Calculated properties

* cubic Hf₃TiNi₄Ge₄(100) surface (#215), spin polarization neglected: DFT (r2SCAN) (remark: may be polar) surface energy 2.28 J/m²
* tetragonal PdPtHg₂(100) surface (#139): DFT (r2SCAN) surface energy 0.92 J/m²
* orthorhombic GeClF(001) surface (#62): DFT (r2SCAN) surface energy 0.09 J/m²
* monoclinic Pb₄TiSn₂TeO₁₃(011) surface (#4): DFT (r2SCAN) surface energy 0.92 J/m²
* hexagonal SrHfS₂(101̄0) surface (#194): DFT (r2SCAN) surface energy 0.67 J/m²
* rhombohedral CsKSb(011̄2) surface (#166): r²SCAN+rVV10 surface energy 0.30 J/m²
* cubic Ti₃InO(211) surface (#221): DFT (r2SCAN) surface energy 1.59 J/m²
* monoclinic MgCdCl₄(001) surface (#10): r²SCAN+rVV10 surface energy 0.10 J/m²
* Hf2Al3 (Fdd2), (011) surface: DFT (r2SCAN) surface energy 2.09 J/m²
* monoclinic RbVCl₆(133) surface (#15): r²SCAN+rVV10 surface energy 0.19 J/m²
* Na4Pb2Sb2IBr (R3m), (10-17) surface: r²SCAN+rVV10 (remark: may be polar) surface energy 0.42 J/m²
* monoclinic Na₂InAlSn₄(110) surface (#9): r²SCAN+rVV10 (remark: may be polar) surface energy 0.70 J/m²